Simulation summary

Task: estimate the r²SCAN+rVV10 result for SnCa2Cs3Cl9 (space group #164).
Answer: DOS-weighted average of E − E_VBM over occupied Cl 3p states -2.39 eV

Q: What does r²SCAN+U+rVV10 give for MnDyCsCl6 (space group #149)?
A: The DOS-weighted average of E − E_VBM over occupied Cl 3p states is -2.00 eV.

Q: What does r²SCAN+rVV10 give for InZnLaSe3 (space group #62)?
A: The DOS-weighted average of E − E_VBM over occupied In 5s states is -2.98 eV, the per-atom electron population of the occupied In(5p) states is 1.0, the per-atom electron population of the occupied Se(4p) states is 4.7 and the DOS-weighted average of E − E_VBM over occupied Se 4p states is -2.64 eV.

Task: estimate the r²SCAN+rVV10 result for CoHoCsSe3 (space group #63).
Answer: DOS-weighted average of E − E_VBM over occupied Se 4p states -2.26 eV

Task: estimate the r2SCAN result for CrIn3S6 (space group #146).
Answer: DOS-weighted average of E − E_VBM over occupied S 3p states -2.22 eV

Q: What does r²SCAN+rVV10 give for HgTlCl3 (space group #62)?
A: The DOS-weighted average of E − E_VBM over occupied Cl 3p states is -2.01 eV.

Q: What does r²SCAN+rVV10 give for Fr2PbI2Cl2 (space group I4/mmm)?
A: The DOS-weighted average of E − E_VBM over occupied Cl 3p states is -2.67 eV.

Q: What does r²SCAN+rVV10 give for K2CaCeSe4 (space group P2/m)?
A: The DOS-weighted average of E − E_VBM over occupied Se 4p states is -1.18 eV.

Q: What does r²SCAN+rVV10 give for LaCuTe2 (space group P21/c)?
A: The DOS-weighted average of E − E_VBM over occupied Te 5s states is -11.15 eV, the per-atom electron population of the occupied Te(5p) states is 4.6 and the DOS-weighted average of E − E_VBM over occupied Te 5p states is -2.75 eV.

Task: estimate the r²SCAN+rVV10 result for ordered BiTeBr0.5Cl0.5 (space group #156).
Answer: DOS-weighted average of E − E_VBM over occupied Te 5p states -1.79 eV, per-atom electron population of the occupied Br(4p) states 5.4, DOS-weighted average of E − E_VBM over occupied Br 4p states -2.40 eV, per-atom electron population of the occupied Cl(3p) states 5.5 and DOS-weighted average of E − E_VBM over occupied Cl 3p states -2.93 eV

Q: What does r²SCAN+rVV10 give for ThCdRb2S4 (space group #10)?
A: The DOS-weighted average of E − E_VBM over occupied Th 5f states is -1.20 eV, the per-atom electron population of the occupied S(3p) states is 4.9 and the DOS-weighted average of E − E_VBM over occupied S 3p states is -1.55 eV.

Task: estimate the r²SCAN+rVV10 result for InScMgTe3 (space group #63).
Answer: DOS-weighted average of E − E_VBM over occupied Te 5s states -10.90 eV, per-atom electron population of the occupied Te(5p) states 4.8 and DOS-weighted average of E − E_VBM over occupied Te 5p states -2.41 eV